First-principles data

HfO2 on (0001)-oriented GaN, Ga atom (bonded to 3 N at 1.92 to 1.95 Å and 1 O at 1.97 Å; 4.0 Å from the defect's centre; 0.9 Å into the GaN from the interface at the Ga face (0001) of GaN) at an O vacancy (charge +2; 2.5 Å into the amorphous HfO2 from the interface at the Ga face (0001) of GaN) in a stack by HSE06 ΔSCF (remark: atoms' shifts narrowly missed their lab check; one small model of the interface) → defect-induced shift in the Ga 2p binding energy of the same atom 0.63 eV
amorphous In-Ga-Zn oxide (In:Ga:Zn = 2:3:1), Ga atom (neighbours O at 1.75, 1.78 and 1.83 Å; nearest metal Ga at 3.16 Å; 2.06 Å from the defect) at an O vacancy (charge +2; the missing O was bonded to 2 In and 1 Ga; nearest metals In at 1.7 Å, Ga at 2.1 Å, In at 2.5 Å, Ga at 2.8 Å and Zn at 3.0 Å) by HSE06 ΔSCF on r2SCAN geometries (remark: not checked against measurements; a learned potential made the glass; includes a lasting rearrangement of the glass; without the cell's charged background, about 0.2 eV higher per unit of positive charge) → ΔBE(Ga 2p) relative to the Ga mean in the defect-free film 1.19 eV
a-InGaZnO (In:Ga:Zn = 3:2:1), Ga atom (neighbours O at 1.83, 1.85, 1.87 and 1.90 Å; nearest metal In at 3.11 Å; 2.25 Å from the defect) at interstitial H (charge +1; as a hydroxyl; nearest metals Ga at 2.2 Å, Ga at 2.4 Å, Zn at 2.5 Å, In at 3.0 Å and In at 3.0 Å) by r2SCAN ΔSCF (remark: not checked against measurements; a learned potential made the glass; without the cell's charged background, about 0.2 eV higher per unit of positive charge) → ΔBE(Ga 2p) relative to the Ga mean in the defect-free film 0.64 eV
In-Ga-O in the amorphous phase (In:Ga at. ratio 3:1), Ga atom (with a share of the trapped electrons; neighbours O at 1.86, 1.92 and 2.02 Å; nearest metal In at 2.68 Å; 2.37 Å from the defect) at interstitial H (charge -1; as a hydroxyl; nearest metals Ga at 2.3 Å, Ga at 2.4 Å, In at 2.8 Å, In at 3.0 Å and In at 3.1 Å) by LAK ΔSCF on r2SCAN geometries (remark: not checked against measurements; a learned potential made the glass; it may ionize in a larger cell; metals trap two of the electrons, and in HSE06 such forms are almost never as stable as charge +1; without the cell's charged background, about 0.2 eV higher per unit of positive charge) → ΔBE(Ga 2p) relative to the Ga mean in the defect-free film -0.74 eV
amorphous In-Ga oxide (In:Ga = 1:5), Ga atom (neighbours O at 1.83, 1.97, 1.99, 2.00, 2.08 and 2.26 Å; nearest metal Ga at 2.83 Å; 2.69 Å from the defect) at interstitial H (charge +1; as a hydroxyl; nearest metals Ga at 2.4 Å, Ga at 2.6 Å, Ga at 2.7 Å, In at 2.8 Å and In at 2.9 Å) by LAK ΔSCF on r2SCAN geometries (remark: not checked against measurements; a learned potential made the glass; without the cell's charged background, about 0.2 eV higher per unit of positive charge) → ΔBE(Ga 2p) relative to the Ga mean in the defect-free film -0.03 eV
Ga2O3 with an amorphous structure, Ga atom (neighbours O at 1.89, 1.92, 1.93 and 2.17 Å; H at 1.59 Å; nearest metal Ga at 2.93 Å; 1.59 Å from the defect) at an O vacancy holding one H (charge -1; as H on metal; the missing O was bonded to 3 Ga; nearest metals Ga at 1.4 Å, Ga at 1.5 Å, Ga at 2.6 Å, Ga at 2.8 Å and Ga at 3.4 Å) by HSE06 ΔSCF on r2SCAN geometries (remark: not checked against measurements; a learned potential made the glass; the structure isn't a minimum in HSE06; metals trap two of the electrons; without the cell's charged background, about 0.2 eV higher per unit of positive charge) → ΔBE(Ga 2p) relative to the Ga mean in the defect-free film -0.26 eV
a-InGaZnO (In:Ga:Zn = 1:4:1), Ga atom (with a share of the trapped electrons; neighbours O at 1.89, 1.90 and 1.93 Å; nearest metal In at 2.76 Å; 2.39 Å from the defect) at interstitial H (charge -1; as a hydroxyl; nearest metals Ga at 2.4 Å, Zn at 2.4 Å, Ga at 2.5 Å, Ga at 2.5 Å and In at 2.8 Å) by HSE06 ΔSCF on r2SCAN geometries (remark: not checked against measurements; a learned potential made the glass; metals trap two of the electrons, and in HSE06 such forms are almost never as stable as charge +1; without the cell's charged background, about 0.2 eV higher per unit of positive charge) → ΔBE(Ga 2p) relative to the Ga mean in the defect-free film -0.35 eV
In-Ga-O in the amorphous phase (In:Ga at. ratio 2:1), Ga atom (neighbours O at 1.84, 1.89, 1.99, 2.02, 2.11 and 2.24 Å; nearest metal Ga at 2.90 Å; 2.59 Å from the defect) at interstitial H (charge +1; as a hydroxyl; nearest metals Ga at 2.6 Å, In at 2.7 Å, In at 2.8 Å, In at 2.8 Å and Ga at 3.1 Å) by r2SCAN ΔSCF (remark: not checked against measurements; a learned potential made the glass; without the cell's charged background, about 0.2 eV higher per unit of positive charge) → ΔBE(Ga 2p) relative to the Ga mean in the defect-free film 0.17 eV
Ga-Zn-O in the amorphous phase (Ga:Zn at. ratio 1:5), Ga atom (neighbours O at 1.82, 1.84, 1.86 and 1.87 Å; nearest metal Zn at 2.87 Å), undefected host, quenched structure no. 7 by HSE06 ΔSCF on r2SCAN geometries (remark: not checked against measurements; a learned potential made the glass) → ΔBE(Ga 2p) relative to the Ga mean in the defect-free film 0.20 eV
a-Al2O3/a-In3GaZn2O8 stack, Ga atom (bonded to 3 O at 1.83 to 1.90 Å and 1 N at 1.91 Å; bonded to the added N; 0.4 Å into the amorphous In3GaZn2O8 from the interface) at an O vacancy with added NH (charge 0; 1.1 Å into the amorphous In3GaZn2O8 from the interface) in a stack by HSE06 ΔSCF (remark: atoms' shifts narrowly missed their lab check; one small model of the interface) → ΔEB(Ga 2p) referenced to the average line position inside the a-In3GaZn2O8 layer without the defect -0.34 eV
m-ZrO2, complex formed by substitutional Ga on the Zr site and substitutional Hf on the Zr site (Ga_Zr–Hf_Zr), charge -1, atom: Ga with 6 O at 1.92 to 2.24 Å, part of the defect by HSE06 ΔSCF on r2SCAN geometries (remark: such values missed their lab check, which had only other elements) → Ga 2p core-level binding energy shift relative to substitutional Ga on the Zr site in charge state -1 0.01 eV
CuAu-I ordered In0.5Ga0.5As, substitutional Re on the Ga site (Re_Ga), In and Ga in alternate (001) planes (the real alloy is mostly random), charge 0, atom: Ga with 4 As at 2.48 to 2.51 Å, 4.1 Å from the defect by r2SCAN ΔSCF (remark: such values missed their lab check, which had only other elements; one k-point can split like atoms by about 0.3 eV) → ΔEB(Ga 2p) relative to the perfect crystal -0.14 eV, Ga 2p BE shift due to initial-state effects, relative to the perfect lattice -0.06 eV, final-state contribution to the Ga 2p core-level shift relative to the perfect crystal -0.08 eV
4H-SiC in P63mc, F on C's site next to Ga on Si's site, 4H polytype, charge 0, on the Si site with 4 C at 1.89 to 1.90 Å and the C site with 4 Si at 1.89 Å, atom: Ga with 3 C at 1.94 to 1.95 Å and 1 F at 2.07 Å, part of the defect by r2SCAN ΔSCF (remark: such values missed their lab check, which had only other elements) → Ga 2p core-level binding energy shift relative to substitutional Ga on the Si site in charge state -1 1.27 eV, Ga 2p BE shift due to initial-state effects, relative to the Ga-on-Si defect at q = -1 1.19 eV, final-state screening term in ΔEB(Ga 2p) relative to Ga_Si(q = -1) 0.08 eV
amorphous In-Ga oxide (In:Ga = 1:2), Ga atom (with a share of the trapped electrons; neighbours O at 1.86, 2.02 and 2.02 Å; nearest metal In at 2.64 Å; 4.79 Å from the defect) at interstitial H (charge -1; as a hydroxyl; nearest metals Ga at 2.4 Å, Ga at 2.5 Å, Ga at 2.8 Å, In at 2.9 Å and In at 3.2 Å) by HSE06 ΔSCF on r2SCAN geometries (remark: not checked against measurements; a learned potential made the glass; metals trap two of the electrons, and in HSE06 such forms are almost never as stable as charge +1; includes a lasting rearrangement of the glass; without the cell's charged background, about 0.2 eV higher per unit of positive charge) → ΔBE(Ga 2p) relative to the Ga mean in the defect-free film -0.14 eV
SiO2/Al0.25Ga0.75N structure with polar interfaces, Ga atom (bonded to 4 N at 1.95 to 1.97 Å; 3.5 Å from the defect's centre; 3.9 Å into the Al0.25Ga0.75N from the interface at the N face (000-1) of Al0.25Ga0.75N) at interstitial H (charge +1; 5.1 Å into the Al0.25Ga0.75N from the interface at the N face (000-1) of Al0.25Ga0.75N) in a stack by PBEsol ΔSCF on HSE06 geometries (remark: atoms' shifts narrowly missed their lab check; one small model of the interface) → defect-induced shift in the Ga 2p binding energy of the same atom 0.29 eV, Ga 2p chemical shift due to initial-state effects, relative to the same atom in the defect-free system 0.29 eV, final-state relaxation contribution to the Ga 2p BE shift vs. the same atom with no defect 0.00 eV
Ga-Zn-O in the amorphous phase (Ga:Zn at. ratio 2:1), Ga atom (neighbours O at 1.84, 1.89 and 1.89 Å; H at 1.56 Å; nearest metal Zn at 3.15 Å; 1.56 Å from the defect) at an O vacancy holding two H (charge 0; as two H on metals; the missing O was bonded to 2 Ga and 1 Zn; nearest metals Ga at 2.0 Å, Zn at 2.0 Å, Ga at 2.3 Å, Ga at 3.2 Å and Ga at 3.2 Å) by LAK ΔSCF on r2SCAN geometries (remark: not checked against measurements; a learned potential made the glass) → ΔBE(Ga 2p) relative to the Ga mean in the defect-free film -0.22 eV
amorphous Ga-Zn oxide (Ga:Zn = 1:1), Ga atom (with a share of the trapped electrons; neighbours O at 1.91, 1.92 and 1.99 Å; nearest metal Zn at 2.53 Å; 1.58 Å from the defect) at an O vacancy with one H 2.5 Å away (charge -1; as H on metal; the missing O was bonded to 1 Ga and 2 Zn; the metals nearest to the vacant site are Ga at 1.6 Å, Zn at 1.7 Å, Zn at 2.2 Å, Ga at 2.9 Å and Ga at 3.3 Å) by LAK ΔSCF on r2SCAN geometries (remark: not checked against measurements; a learned potential made the glass; metals trap two of the electrons; without the cell's charged background, about 0.2 eV higher per unit of positive charge) → ΔBE(Ga 2p) relative to the Ga mean in the defect-free film -0.36 eV
zincblende GaAs, complex formed by an As antisite on the Ga site and substitutional B on the Ga site (As_Ga–B_Ga), charge +2, atom: Ga with 4 As at 2.43 to 2.50 Å, 3.9 Å from the defect by HSE06 ΔSCF on r2SCAN geometries (remark: such values missed their lab check, which had only other elements; one k-point can split like atoms by about 0.3 eV) → ΔEB(Ga 2p) relative to the perfect crystal 0.53 eV
a-InGaZnO (In:Ga:Zn = 1:2:1), Ga atom (neighbours O at 1.84, 1.86, 1.97 and 2.06 Å; H at 1.66 Å; nearest metal In at 3.20 Å; 1.66 Å from the defect) at an O vacancy with one H 3.9 Å away (charge -1; as H on metal; the missing O was bonded to 1 In, 2 Ga and 1 Zn; the metals nearest to the vacant site are Ga at 1.8 Å, In at 2.0 Å, In at 2.2 Å, Zn at 2.5 Å and In at 3.2 Å) by LAK ΔSCF on r2SCAN geometries (remark: not checked against measurements; a learned potential made the glass; the structure isn't a minimum in HSE06; metals trap two of the electrons, and in HSE06 such forms are almost never as stable as charge +1; without the cell's charged background, about 0.2 eV higher per unit of positive charge) → ΔBE(Ga 2p) relative to the Ga mean in the defect-free film -0.36 eV
amorphous In-Ga-Zn oxide (In:Ga:Zn = 3:1:1), nearest metal to an H on metal at an O vacancy holding one H (charge -1; with two electrons trapped on metals) by HSE06 ΔSCF on r2SCAN geometries (remark: not checked against measurements; a learned potential made the glass; without the cell's charged background, about 0.2 eV higher per unit of positive charge; most sites may ionize in a larger cell; some sites include a lasting rearrangement of the glass; most sites are probably less stable than at charge +1) → average Ga 2p binding energy shift for 5 sites occupied by Ga, with respect to the Ga average in the defect-free film -0.26 eV, lowest Ga 2p binding energy shift among 5 Ga sites with respect to the Ga average in the defect-free film -0.68 eV, shift in Ga 2p core-electron binding energy (ΔCEBE) from the Ga average of the film without defects, maximum of 5 gallium sites 0.08 eV, average In 3d binding energy shift for 11 sites occupied by In, with respect to the In average in the defect-free film -0.05 eV, lowest In 3d binding energy shift among 11 In sites with respect to the In average in the defect-free film -0.32 eV, shift in In 3d core-electron binding energy (ΔCEBE) from the In average of the film without defects, maximum of 11 indium sites 0.30 eV
amorphous In-Ga-Zn oxide (In:Ga:Zn = 2:1:1), Ga atom (with a share of the trapped electrons; neighbours O at 1.85, 1.85 and 2.00 Å; nearest metal Ga at 2.43 Å; 1.7 Å from the defect) at an O vacancy (charge 0; the missing O was bonded to 1 In and 2 Ga; nearest metals Ga at 1.1 Å, Ga at 1.7 Å, In at 2.6 Å, In at 3.0 Å and Zn at 3.3 Å) by LAK ΔSCF on r2SCAN geometries (remark: not checked against measurements; a learned potential made the glass) → ΔBE(Ga 2p) relative to the Ga mean in the defect-free film -0.55 eV
a-InGaZnO (In:Ga:Zn = 2:1:3), Ga atom (with a share of the trapped electrons; neighbours O at 1.87, 1.88 and 1.91 Å; nearest metal In at 2.58 Å; 2.49 Å from the defect) at interstitial H (charge -1; as a hydroxyl; nearest metals Zn at 2.4 Å, Ga at 2.5 Å, Ga at 2.5 Å, Ga at 2.6 Å and Zn at 3.3 Å) by LAK ΔSCF on r2SCAN geometries (remark: not checked against measurements; a learned potential made the glass; metals trap two of the electrons, and in HSE06 such forms are almost never as stable as charge +1; includes a lasting rearrangement of the glass; without the cell's charged background, about 0.2 eV higher per unit of positive charge) → ΔBE(Ga 2p) relative to the Ga mean in the defect-free film -0.39 eV
Ga-Zn-O in the amorphous phase (Ga:Zn at. ratio 5:1), Ga atom (neighbours O at 1.91, 1.92, 1.92, 1.94 and 2.07 Å; nearest metal Ga at 2.78 Å), undefected host, quenched structure no. 6 by HSE06 ΔSCF on r2SCAN geometries (remark: not checked against measurements; a learned potential made the glass) → ΔBE(Ga 2p) relative to the Ga mean in the defect-free film -0.04 eV
Si3N4/GaN structure with polar interfaces, Ga atom (bonded to 1 H at 1.81 Å and 4 N at 1.97 to 2.02 Å; bonded to the added H; 4.0 Å into the GaN from the interface at the N face (000-1) of GaN) at interstitial H (charge -1; 4.7 Å into the GaN from the interface at the N face (000-1) of GaN) in a stack by r2SCAN ΔSCF on HSE06 geometries (remark: atoms' shifts narrowly missed their lab check; one small model of the interface) → defect-induced shift in the Ga 2p binding energy of the same atom -0.70 eV